Computed values

Compound	Symmetry	Case	Method	Computed band-gap energy [eV]
CoPtCu(110) surface	P4mm, No. 99	d_slab = 5.7 Å	r²SCAN	0.0
Zr₂O(11-20) surface	P-3m1, No. 164	d_slab = 4.9 Å	HSE06	0.0
UBi₂O₆(10-10) surface	P-3m1, No. 164	d_slab = 10.0 Å	GGA-PBEsol	1.6
HgZn3S3Se	R3m	(11-20) surface, 9.8 Å film	HISS	2.9